1. a-InGaZnO4 at a low density of 4.75 g/cm³, O atom (neighbours Zn at 2.00 Å (which has 4 O), Zn at 2.05 Å (4 O), In at 2.11 Å (6 O), In at 2.15 Å (5 O)), non-defective cell, melt-quench realization 6: r2SCAN ΔSCF (remark: not checked against measurements; a learned potential made the glass) core-level O 1s binding-energy shift (relative to its element's mean in the defect-free film) -0.26 eV
2. dried amorphous SiO2 surface with strained, exposed Si and a free OH density of 1.4 nm⁻², O atom (in C3H7O; bonded to C, and to Si of the surface; accepting an H bond from O) of reacted iPrOH (split into C3H7O (on Si) and H (on O)), θ = 0.69 nm⁻²: HSE06 ΔSCF on r2SCAN+rVV10 geometries (remark: not checked against measurements; one small patch, and a learned potential made the glass; the surface is metastable, as it has a lower form; other products may be lower) core-level O 1s binding-energy shift (relative to O bonded to H and C in gaseous iPrOH) -0.28 eV